cubic Si8Ge7C [#216] by LDA -> density of states within about 0.4 eV of the Fermi energy 0.102 states/eV per atom
hexagonal KNi2Hg9 [#191] by PBEsol -> density of states within about 0.4 eV of the Fermi energy 0.469 states/eV per atom
trigonal SiC [#156] by TPSS -> density of states within about 0.4 eV of the Fermi energy 0.110 states/eV per atom
cubic Co9S8 [#225] by PBEsol -> density of states within about 0.4 eV of the Fermi energy 0.397 states/eV per atom